Simulation summary

vdW-DF2 gives BaTe$_{3}$ (barium tritelluride) in P-42$_{1}$m, tetragonal a G$_{H}$ of 13.56 GPa, a modulus of elasticity (Hill average) of 34.82 GPa, a c$_{11}$ of 39.66 GPa, a c$_{12}$ of 26.59 GPa and a c$_{13}$ of 15.81 GPa.
PET-OMat-S (machine-learned potential) gives barium iron molybdenum selenide (Ba$_{2}$FeMoSe$_{6}$) in I4/m, tetragonal a G$_{H}$ of 15.85 GPa, a modulus of elasticity (Hill average) of 42.08 GPa, a c$_{11}$ of 107.6 GPa, a c$_{12}$ of 17.63 GPa, a c$_{13}$ of 32.29 GPa and a c$_{33}$ of 35.44 GPa.
MACE-MPA-0 (machine-learned potential) gives NbMo intermetallic in Pm-3m, cubic a G$_{H}$ of 70.80 GPa, a modulus of elasticity (Hill average) of 194.4 GPa, a relative total energy (R-3m phase taken as zero) of -359.8 meV per atom, an isotropic Poisson ratio (VRH) of 0.373, a longitudinal wave speed c$_{L}$ in a polycrystal of 6.130 km s⁻¹ and a transverse wave speed c$_{T}$ in a polycrystalline solid of 2.763 km s⁻¹.
SevenNet-l3i5 (machine-learned potential) predicts that In$_{5}$BN$_{6}$ in Cm, monoclinic has a G$_{H}$ of 57.42 GPa, a modulus of elasticity (Hill average) of 150.9 GPa, an isotropic Poisson ratio (VRH) of 0.315, a longitudinal wave speed c$_{L}$ in a polycrystal of 5.655 km s⁻¹, a transverse wave speed c$_{T}$ in a polycrystalline solid of 2.942 km s⁻¹ and a Debye temperature from elastic constants of 407.1 K.
PBEsol gives wurtzite InAs in P63mc a G$_{H}$ of 25.31 GPa, a modulus of elasticity (Hill average) of 65.92 GPa, a c$_{11}$ of 92.19 GPa, a c$_{12}$ of 42.18 GPa, a c$_{13}$ of 30.87 GPa and a c$_{33}$ of 108.0 GPa. Experimentally, InAs (F-43m) has a shear modulus of 28 GPa and a Young's modulus of 76 GPa (polycrystal).
PBEsol gives Cs2LiInCl6 in P4/mmm a G$_{H}$ of 13.32 GPa, a modulus of elasticity (Hill average) of 32.88 GPa, a c$_{11}$ of 56.47 GPa, a c$_{12}$ of 14.52 GPa and a c$_{13}$ of 10.19 GPa.
PET-OMat-S (machine-learned potential) predicts that CrTiNbN3 in P3m1 has a G$_{H}$ of 122.0 GPa, a modulus of elasticity (Hill average) of 314.0 GPa, a c$_{11}$ of 429.6 GPa, a c$_{12}$ of 163.2 GPa, a c$_{13}$ of 172.2 GPa and a c$_{33}$ of 344.0 GPa.
MACE-MPA-0 (machine-learned potential) gives rock-salt cadmium sulfide a G$_{H}$ of 30.65 GPa, a modulus of elasticity (Hill average) of 80.40 GPa, a c$_{11}$ of 113.3 GPa, a c$_{12}$ of 50.07 GPa, a c$_{44}$ of 30.01 GPa and an isotropic Poisson ratio (VRH) of 0.312. As measured, CdS (P63mc) has a Young's modulus of 45 GPa and a Poisson's ratio of 0.38. As measured, CdS (hexagonal, P63mc) has a shear modulus of 15 GPa (polycrystal, 293 K).